PBEsol (partly with r²SCAN force constants) + T-matrix and Boltzmann transport run on zinc-blende InAs (F-43m), Sb on In's site, charge +2, no free-carrier scattering, 1e20 defects/cm³, 300 K, relaxation-time approximation (remark: the same calculation in r2SCAN missed its lab check on dopants that give free carriers; the defect's scattering is probably a little low; the host's gap nearly or wholly closes in this functional) finished: 50% accumulation frequency of the lattice thermal conductivity = 0.94 THz, phonon mean free path (MFP) at which cumulative κ reaches 50% of the total = 350 nm
optB88-vdW//r²SCAN+rVV10 run on m-ZrO2(-111) hydroxylated with 4.5 bridging OH nm⁻², reaction O-H* + MoCl5 → O-MoCl4* + HCl at a full inhibitor layer of acetylacetone (enol) (bound by Hacac + OH* → C5H7O2* + H2O; 3.0 per nm²), 1.33 nm² supercell (remark: not checked against measurements; an unconfirmed saddle; the adsorbed precursor is ionized, so this holds only at about one per cell) finished: activation barrier from the adsorbed state = 2.06 eV
r²SCAN+rVV10 run on cation-substituted wurtzite AlN with 12.5 Mg and 12.5 Hf atoms per 100 cation sites and all dopants in every other cation layer perpendicular to the c axis, Al36Mg6Hf6N48 supercell, cell shape and volume relaxed to zero stress finished: longitudinal wave velocity along the c axis at constant electric displacement = 8.54 km/s
r²SCAN run on glassy InGaZnO4, H atom (of a hydroxyl; nearest O at 0.972 and 1.90 Å; its O has Ga at 2.00 Å (which has 5 O), Zn at 2.04 Å (5 O), In at 2.31 Å (5 O)) at interstitial H (charge -1; as a hydroxyl; nearest metals Ga at 2.3 Å, Ga at 2.4 Å, Zn at 2.4 Å, In at 2.6 Å and Zn at 2.7 Å) (remark: such values missed their lab check, which had only other elements; a learned potential made the glass; it may ionize in a larger cell; metals trap two of the electrons, and in HSE06 such forms are almost never as stable as charge +1; includes a lasting rearrangement of the glass) finished: quadrupolar coupling C_Q(²H) = 0.260 MHz, EFG tensor asymmetry = 0.02
ωB97X-D3(BJ) run on gaseous MoCpCl(CO)2, name: dicarbonylchloro(cyclopentadienyl)molybdenum (remark: a ground state's spin is unsure) finished: zero-point energy E_ZP = 2.821 eV
B2GP-PLYP-D3(BJ)//ωB97X-D3(BJ) run on reaction Ru(C4H6)(CO)(g) + e⁻ → Ru(C4H6)⁻(g) + CO⁺(g) + e⁻, ligand: butadiene (remark: not checked against measurements) finished: 0 K thermochemical limit for the reaction = 16.13 eV
scalar-relativistic LDA run on free pair of neutral scandium and titanium atoms, unrestricted formalism, lowest electronic state obtained (remark: unlike r2SCAN's) finished: net number of unpaired spins at a separation of 1.2 Å = 1, net number of unpaired spins at a separation of 2 Å = 1
RPBE//rev-vdW-DF2 run on Ta3O8 (Pmma) (remark: open d shells are described poorly without a U; only collinear orders in a small cell were searched) finished: M_tot per f.u. = 0.87 μB, maximum magnetic moment on an individual atom = 0.19 μB
B3LYP-D4/C-PCM run on the first intermediate in the aqueous cleavage of the Si-N bond of SiH3-NHSiH3 (a cluster model of hydrogen-rich nitride or polysilazane) by water, 3 further explicit waters, in pure water, associative path; at this point: adduct finished: Si–N_LG distance (LG: leaving group) = 2.496 Å, new Si–O bond length = 1.719 Å, ∠(new ligand–central atom–leaving group) = 175 °
DD-PBE0 on HSE06 geometries run on hexagonal La2O3 (P-3m1), N-for-O substitution, charge 0, spin 1/2, on the O site with 6 La at a mean 2.73 Å, about D3d symmetry, nucleus: O with 4 La at 2.35 to 2.44 Å, 5.05 Å from the atom with the most spin, mean of 6 alike finished: isotropic part of the ¹⁷O hyperfine tensor = -1.43 MHz, axial component of the ¹⁷O hyperfine tensor, (A∥ − A_iso)/2 = -0.85 MHz, nuclear quadrupole coupling constant of ¹⁷O = -0.51 MHz, atomic spin population (Voronoi partitioning) = 0.004 electrons
r²SCAN+rVV10 run on bare (111) face of copper, reaction Ru(EtCp)2 → C14H17Ru* + H* (by C-H scission; Ru(EtCp)2 = bis(ethylcyclopentadienyl)ruthenium) at a full inhibitor layer of iodoethane (bound by EtI → C2H5* + I*; 2.7 per nm²), less one molecule per cell,, 1.48 nm² supercell (remark: an unconfirmed saddle) finished: net Bader charge of the reacting C atom at the TS = -0.29 e, net Bader charge of the reacting H atom at the TS = -0.03 e
ωB97M-V//ωB97X-D3(BJ) run on the gas-phase dissociative ionization e⁻ + GeH3Cl → GeH3 + Cl⁺ + 2 e⁻ (remark: not checked against measurements) finished: 0 K thermochemical limit for the reaction = 17.08 eV
PBEsol ΔSCF on r²SCAN+rVV10 geometries run on amorphous Al2O3 bearing 7.2 OH groups per square nanometer, Cl atom (in HCl, which has no bond to the surface; bonded to H) of reacted PCl3 (split into Cl2P (on O) and HCl (with H from the slab, with no bond to the surface)), coverage 0.90 × 10¹⁴ cm⁻² (remark: not checked against measurements; one small patch, and a learned potential made the glass; the surface is metastable, as it has a lower form; other products may be lower) finished: Cl 2p3/2 core-electron binding energy shift (ΔCEBE) relative to Cl bound to P in an isolated PCl3 molecule = -0.46 eV
HSE06 ΔSCF on r²SCAN geometries run on amorphous InZnO_x (In/Zn = 1/1), metal with a share of the trapped electrons at interstitial H (charge -1; with two electrons trapped on metals) (remark: not checked against measurements; a learned potential made the glass; some sites may ionize in a larger cell; most sites include a lasting rearrangement of the glass; most sites are probably less stable than at charge +1) finished: 1σ of the Zn 2p CLS (N = 6 sites with Zn as that atom) = 0.23 eV
LAK with a full core hole on r²SCAN geometries run on amorphous InZnO_x (In/Zn = 1/3), O atom (neighbours In at 2.16 Å (which has 6 O), In at 2.16 Å (6 O), In at 2.18 Å (5 O), In at 2.32 Å (6 O)), quenched sample no. 1, free of defects, convolved with a 1 eV broadening function, energies calibrated on the observed peak of ZnO (remark: such values missed their lab check; a learned potential made the glass) finished: O K-edge absorption onset at a cross section of 0.25 Mb = 531.59 eV, center of mass of the O K-edge XAS spectrum between 528 and 548 eV = 538.24 eV, energy position of peak 1 of 3 in the O K-edge X-ray absorption near-edge structure = 534.2 eV, hν at the 2nd of 3 O K-edge absorption maxima = 537.5 eV, O K-edge absorption peak energy (3rd of 3 peaks) = 545.1 eV
r²SCAN (VASP) run on Si (P63/mmc), Pb on Si's site at the I3 (T2) stacking fault on (0001), charge 0 (remark: not checked against measurements) finished: E_seg at the site nearest the fault plane, negative for binding = 0.006 eV, Δγ per 1% of sites (dilute random solution estimate) = 1.4 mJ/m²
r²SCAN+rVV10 run on single Ag adatom on α-cristobalite SiO2(101) with 4.9 single silanols per nm², prior to any reaction with the substrate (remark: this method missed its lab check) finished: atomic binding energy to the surface, referenced to the atom in vacuum (positive if bound) = 0.41 eV
PBE0-D3(BJ)//ωB97X-D3(BJ) run on process AuI2(g) + e⁻ → AuI(g) + I⁺(g) + 2e⁻ (remark: not checked against measurements) finished: 0 K thermochemical limit for the reaction = 12.42 eV
PBEsol run on single Mo adatom on a coherently strained Pt bilayer on a substrate of Ru(0001) (remark: the same calculation in r2SCAN+rVV10 missed its lab check on metal adatoms; the adatom is metastable, as it's lower once it enters or rearranges the surface; functionals disagree on its spin; the added element's arrangement is assumed) finished: E_ad, free-atom reference (negative for exothermic adsorption) = -4.937 eV
rev-vdW-DF2//r²SCAN+rVV10 run on TiN (100), bare, reaction WCl5 → WCl4* + Cl*, 1.16 nm² supercell (remark: not checked against measurements; its electronic state is in doubt) finished: reaction energy to the adsorbed products, relative to the separated reactants = -5.25 eV
PBEsol run on wurtzite AlN, Zn_i diffusion, path: the lowest for long-range travel within one plane, charge 0 (remark: a rival form or path lies close; not checked against measurements) finished: lowest principal component of the activation elastic dipole tensor, transition state minus the orientation average of the ground state (positive if the crystal expands) = -0.8 eV, middle principal value of the elastic dipole difference between the transition state and the orientational average of the ground state, positive for expansion = 1.7 eV, largest principal value of the saddle-point elastic dipole tensor relative to the orientationally averaged ground-state dipole tensor (positive for lattice expansion) = 4.7 eV
ωB97M-V/SMD//B3LYP-D4 run on the aqueous cleavage of the Si-N bond of Si(OH)3-NH2 (a cluster model of silicon nitride) by H2PO4⁻, 3 further explicit waters, etchant at 1 mol/L, associative path (remark: this method missed its lab check; the change with temperature is unreliable; ωB97M-V's Si-N barriers are far below those from measured etch rates) finished: Gibbs free energy barrier at 80 °C (largest rise from the reactants or any preceding minimum) = 33.2 kJ/mol, common logarithm of the transition-state theory (TST) rate per bond per second in 1 molar etchant at 80 °C = 8.0, Gibbs free energy barrier at 160 °C (largest rise from the reactants or any preceding minimum) = 49.7 kJ/mol, common logarithm of the transition-state theory (TST) rate per bond per second in 1 molar etchant at 160 °C = 7.0
PW6B95-D3(BJ)//ωB97X-D3(BJ) run on the gas-phase abstraction AlH(CH3)2 + H → AlH(CH2)(CH3) + H2 finished: enthalpy change of the reaction at 298 K = -22.2 kJ/mol
r²SCAN+rVV10 run on tetragonal (P42/nmc) phase of Hf0.5Zr0.5O2 doped with Ga on 12.5% of cation sites, with 3.12% of the O sites vacant for charge compensation, cell and ions relaxed to zero stress, single Hf14Zr14Ga4O62 SQS cell (remark: this method missed its lab check; the tetragonal cell is distorted, and is tetragonal only on average) finished: energy difference from the polar Pca2_1 phase, E − E(Pca2_1) = -34.7 meV per formula unit